DFT results

According to r2SCAN, the (100) facet of tetragonal GaAl₄N₅ (space group I4̄) (3.5 Å thick film) has a specific surface energy of 3.74 J/m^2.
At the r2SCAN level, the (001) surface of W4MoSi10 (space group C2/m) (14.8 Å film) shows a specific surface energy of 2.28 J/m^2.
At the PBEsol level, the (100) facet of orthorhombic LaAuAl (space group Imm2) (6.9 Å thick film) shows a specific surface energy of 1.26 J/m^2.
At the r2SCAN level, the (100) facet of orthorhombic TlSbO₄ (space group Cmmm) (10.3 Å thick film) shows a specific surface energy of 1.88 J/m^2.
At the r2SCAN level, the (010) facet of monoclinic CuIn₂Se₃Cl (space group Cm) (6.1 Å thick film) shows a specific surface energy of 0.49 J/m^2.
At the optB88-vdW level, the (101̄0) facet of hexagonal Sc₂RhGa₃ (space group P6₃/mmc) (4.5 Å thick film) (remark: doubtful: it includes the strain energy of another functional's geometry) shows a specific surface energy of 1.33 J/m^2.
At the HSE06 level, the (11-20) surface of SrPtZn (space group P63/mmc) (8.7 Å film) (remark: doubtful: it includes the strain energy of another functional's geometry) shows a specific surface energy of 0.81 J/m^2.
According to BEEF-vdW, the (110) facet of orthorhombic AgCuIn₂Bi₂ (space group F222) (4.8 Å thick film) (remark: doubtful: it includes the strain energy of another functional's geometry) has a specific surface energy of 0.31 J/m^2.
According to PET-OMat-S (machine-learned potential), the (101̄0) facet of hexagonal Sc₃Pt₂Sn₃ (space group P6̄2m) (6.4 Å thick film) has a specific surface energy of 1.28 J/m^2.
At the r2SCAN+SOC level, the (10-10) surface of Li2NbF6 (space group P-31m) (17.1 Å film) (remark: doubtful: it includes the strain energy of another functional's geometry) shows a specific surface energy of 0.36 J/m^2.
According to PBEsol, the (100) facet of tetragonal Ir₃Zn (space group I4/mmm) (3.8 Å thick film) has a specific surface energy of 2.50 J/m^2.
According to SOGGA, the (001) facet of monoclinic LaBrI₂ (space group P2₁/m) (22.5 Å thick film) (remark: doubtful: it includes the strain energy of another functional's geometry) has a specific surface energy of 0.09 J/m^2.
At the PBEsol level, the (100) surface of Mg2Cd3S5 (space group Imm2) (8.1 Å film) shows a specific surface energy of 0.50 J/m^2.
According to MEAM (force field), the (001) surface of Co2Pt (space group I41/amd) (5.5 Å film) has a specific surface energy of 2.51 J/m^2.
According to LDA, the (101̄0) facet of hexagonal Ca₂YGa₆ (space group P6/mmm) (6.3 Å thick film) has a specific surface energy of 1.19 J/m^2.
According to PBEsol, the (101̄0) facet of C14 YRu₂ (13.5 Å thick film) has a specific surface energy of 2.09 J/m^2.
At the GAM level, the (110) facet of tetragonal Mg₃HfNi₄ (space group P4/mmm) (6.5 Å thick film) (remark: doubtful: it includes the strain energy of another functional's geometry) shows a specific surface energy of 1.63 J/m^2.
At the LDA level, the (11-20) surface of KTiS2 (space group R3m) (3.5 Å film) (remark: doubtful: it includes the strain energy of another functional's geometry) shows a specific surface energy of 0.49 J/m^2.
According to r2SCAN+SOC, the (100) facet of monoclinic BaSnNb₂O₈ (space group C2/m) (9.0 Å thick film) (remark: doubtful: it includes the strain energy of another functional's geometry) has a specific surface energy of 1.67 J/m^2.
According to HSE06, the (100) facet of tetragonal SrRhSn (space group P4/nmm) (11.2 Å thick film) (remark: doubtful: it includes the strain energy of another functional's geometry) has a specific surface energy of 0.67 J/m^2.
According to HSE06, the (10-10) surface of PdNiGe (space group P-62m) (21.5 Å film) (remark: doubtful: it includes the strain energy of another functional's geometry) has a specific surface energy of 1.63 J/m^2.
According to PBEsol, the (001) facet of monoclinic In₂ZrCl₆ (space group C2/m) (22.9 Å thick film) (remark: doubtful: the cell may not be fully relaxed) has a specific surface energy of 0.02 J/m^2.
At the HISS level, the (100) surface of Co2PtNi8 (space group C2/m) (12.3 Å film) (remark: doubtful: it includes the strain energy of another functional's geometry) shows a specific surface energy of 1.05 J/m^2.
According to r2SCAN, the (010) surface of Sr3Ir2Ga4 (space group C2/m) (6.7 Å film) has a specific surface energy of 0.95 J/m^2.